Simulation summary

## rhombohedral GaInPSb [R3m], uniaxial ε_[0001] = +1.6%, ε_⊥ = 0
PBEsol results
energy relative to the unstrained structure: 2.328 meV atom⁻¹
uniaxial stress (tension positive): 1.790 GPa

## PtSSe, free-standing 2D crystal
r2SCAN results
remark: doubtful
electron affinity (EA): 4.86 eV